First-principles data

crystal; space group; case; theory; result
hafnium gallium nitride Hf2GaN; R-3m, #166; uniaxial strain ∥ [11-20]: -1%; optB88-vdW; "density of states within about 0.2 eV of the Fermi energy 0.346 states/eV per atom; average band velocity magnitude at EF 5.127 10⁵ m/s"
GdO2; P42/mnm; -; DFT (PBEsol); "density of states within about 0.2 eV of the Fermi energy 0.842 states/eV per atom; spin polarization near the Fermi level 99.92 %; maximum local spin moment 6.624 μB; structural energy difference relative to the C2/m form 374.2 meV per atom"
intermetallic Ta2Re4Mo; C2/m, #12; -; HSE06 hybrid DFT; density of states within about 0.2 eV of the Fermi energy 0.550 states/eV per atom
intermetallic TaFe6Ga; P4/mmm, #123; uniaxial strain ∥ [001]: +1.5%; r2SCAN meta-GGA; "density of states within about 0.2 eV of the Fermi energy 0.451 states/eV per atom; spin polarization near the Fermi level -51.87 %; maximum local spin moment 2.386 μB"